Computed values

compound; system; functional; remark; zinc-67 quadrupolar coupling C_Q [MHz]
a-InGaZnO4 model prepared by cooling at 3 K/ps; Zn atom (bonded to 4 O at 1.87 to 2.14 Å), defect-free, quenched sample 4; HSE06 on r²SCAN geometries; "such values missed their lab check; a learned potential made the glass"; -25.8